{"formula": "(10-11) Hf6Zn7 surface", "sg": "R-3m", "case": "film thickness 4.4 Å", "xc": "SevenNet-0 (machine-learned potential)", "γ_surf [J/m^2]": 1.54}
{"formula": "(100) Ag2Al2SSe3 surface", "sg": "C2", "case": "film thickness 5.4 Å", "xc": "DFT (r2SCAN)", "γ_surf [J/m^2]": 0.82}
{"formula": "(110) NaAuC2 surface", "sg": "P4/mmm", "case": "film thickness 5.3 Å", "xc": "r2SCAN+D3(BJ)", "γ_surf [J/m^2]": 0.32}
{"formula": "(101) Mg2PdSn2 surface", "sg": "I41/amd", "case": "film thickness 9.1 Å", "xc": "DFT (r2SCAN)", "γ_surf [J/m^2]": 0.65}
{"formula": "(100) Ti2PtNi2 surface", "sg": "P4/mbm", "case": "film thickness 6.7 Å", "xc": "PET-OMat-S (machine-learned potential)", "γ_surf [J/m^2]": 2.10}
{"formula": "(010) InAl2N3 surface", "sg": "Cc", "case": "film thickness 9.7 Å", "xc": "hybrid DFT (HSE06)", "γ_surf [J/m^2]": 1.98}
{"formula": "TiTa", "sg": "P4/nmm", "case": "(100) surface, 11.4 Å film", "xc": "DFT-LDA", "remark": "doubtful: it includes the strain energy of another functional's geometry", "γ_surf [J/m^2]": 2.28}
{"formula": "(100) SrRh2Zn2 surface", "sg": "I4/mmm", "case": "film thickness 8.5 Å", "xc": "r2SCAN+D3(BJ)-ATM", "γ_surf [J/m^2]": 1.37}
{"formula": "(10-10) SrIrRh2Ga4 surface", "sg": "R-3m", "case": "film thickness 6.1 Å", "xc": "BLYP", "remark": "doubtful: it includes the strain energy of another functional's geometry", "γ_surf [J/m^2]": 0.94}
{"formula": "Pd2Ni2Zn3", "sg": "R-3m", "case": "(10-11) surface, 3.5 Å film", "xc": "MACE-MPA-0 (machine-learned potential)", "γ_surf [J/m^2]": 1.41}
{"formula": "(11-20) HfAuZn4 surface", "sg": "P6/mmm", "case": "film thickness 8.6 Å", "xc": "MS0", "remark": "doubtful: it includes the strain energy of another functional's geometry", "γ_surf [J/m^2]": 1.38}
{"formula": "(0001) Ru5Ni2 surface", "sg": "R-3m", "case": "film thickness 14.8 Å", "xc": "r2SCAN+SOC", "remark": "doubtful: it includes the strain energy of another functional's geometry", "γ_surf [J/m^2]": 2.78}
{"formula": "LuAuIn", "sg": "P-62m", "case": "(10-10) surface, 13.3 Å film", "xc": "DFT (r2SCAN)", "γ_surf [J/m^2]": 1.37}
{"formula": "(0001) Mn3Co surface", "sg": "P63/mmc", "case": "film thickness 3.9 Å", "xc": "DFT (PBEsol)", "γ_surf [J/m^2]": 3.11}
{"formula": "(100) Pb3Sn2Se2Te3 surface", "sg": "C2/m", "case": "film thickness 19.1 Å", "xc": "DFT (PBEsol)", "γ_surf [J/m^2]": 0.44}
{"formula": "(001) Ti3CuAl2 surface", "sg": "P2/m", "case": "film thickness 6.8 Å", "xc": "DFT (PBEsol)", "γ_surf [J/m^2]": 1.94}